DFT results

Compound	Space group	Theory	Formation energy [eV per atom]
SrLaAuO₃	Cmcm, No. 63	r2SCAN	-2.52